Simulation summary

B4N3As (Imm2) / PET-OMAD-S (machine-learned potential) (remark: doubtful: it includes the strain energy of another functional's geometry) / heat of formation: -0.27 eV/atom
HfZr2S5Se (P3m1), [1-100], [11-20] shear strain component = +4.5% / PBE+D3(BJ) (remark: doubtful: the gap is so narrow that the bands may be crossed or inverted) / calculated VBM–CBM gap: 0.11 eV
Mg2CdZnO4 (P3m1) / RPBE / calculated VBM–CBM gap: 1.12 eV
In5PAs2Sb2 (Imm2) / MACE-MPA-0+D3(BJ) (machine-learned potential) / incompressibility: 51 GPa
η2-AlCu (C2/m), uniaxial strain ∥ [100]: -0.8% / DFT-PBEsol / distance from copper to the furthest atom in its first coordination sphere: 2.779 Å / average transverse strain: 0.191 %
LiLaBi2 (P4/nmm), uniaxial strain ∥ [110]: -1.5% / DFT (r2SCAN) (remark: doubtful) / mean density of states in a window of roughly ±0.2 eV centred on E_F: 0.157 states/eV per atom / ΔE vs. the undeformed cell: 2.069 meV/atom
Bi3Cr2MnO9 (Cmc21) / PBE+U / largest local magnetic moment (spin contribution): 3.950 μ_B
SnSi2O6 (C222) / GLLB-SC (remark: doubtful) / directionally averaged hole effective mass (harmonic mean): 2.186 m₀
Mo4SSe7 (Cm), +2.4% (100) biaxial strain, out-of-plane dimension fixed / PBE0@PBE / calculated VBM–CBM gap: 1.76 eV
Rb2TlScBr6 (Fm-3m), at 8 GPa / PBE+rVV10L / calculated VBM–CBM gap: 1.73 eV
Na3AuO (Pm-3m) / DFT-PBE / atomic volume: 19.7 Å³/atom
Bi2BrICl4, nanosheet / DFT-PBEsol / directionally averaged hole effective mass (harmonic mean): 2.702 m₀
Sr3Co2O5 (Immm) / DFT (r2SCAN) / largest local magnetic moment (spin contribution): 2.500 μ_B
LaRhIn (P-62m) / DFT-PBE / heat of formation: -0.72 eV/atom
wurtzite AlN (P63mc), -3% biaxial strain in the (11-20) plane / DFT-PBE / total (electronic + ionic) dielectric constant: 8.5; vs measured: unstrained AlN (hexagonal, P63mc): static permittivity 9.1
GeSe, sheet / DFT-PBEsol / directionally averaged hole effective mass (harmonic mean): 0.119 m₀ / average in-plane Young's modulus of the sheet: 45.82 N/m
GeSiO4 (P21) / DFT (LDA) / min. O–1NN distance: 1.613 Å / distance from oxygen to the furthest atom in its first coordination sphere: 1.744 Å
GeHfO4 (Cmmm) / DFT-PBE / calculated lowest direct band-gap energy E_dir: 1.434 eV
Ba4HfO6 (R-3c), biaxially strained by +0.5% in the (0001) plane / DFT-PBE / lattice strain Δd/d_0 of the (0001) planes: -0.229 %
BaAl2SnO6 (R32), 4.5 GPa / DFT-PBEsol (remark: doubtful: the gap is so narrow that the bands may be inverted) / electron effective mass m*: 0.17 m₀
TiNbO4 (Cmmm) / DFT (r2SCAN) / theoretical density: 5.090 g/cm^3 / mean distance to the closest neighbouring atom: 1.987 Å / unit-cell edge length a: 6.636 Å / b-axis length: 6.771 Å / lattice parameter c: 2.973 Å / closest interatomic contact involving niobium: 2.012 Å
YInAlAs3 (I4mm) / PET-OMAD-S (machine-learned potential) / lowest zone-center optical phonon frequency (negative if imaginary): -69.78 cm-1
HfNbAlC (P-3m1), uniaxial strain ∥ [0001]: -1.5% / PET-MAD-S 1.6 (machine-learned potential) / atomic volume: 15.3 Å³/atom
W4SeS7 (Cm), -1.6% biaxial strain in the (100) plane / GFN1-xTB (tight binding) / ΔE vs. the undeformed cell: 6.619 meV/atom / average in-plane stress (tensile positive): -3.967 GPa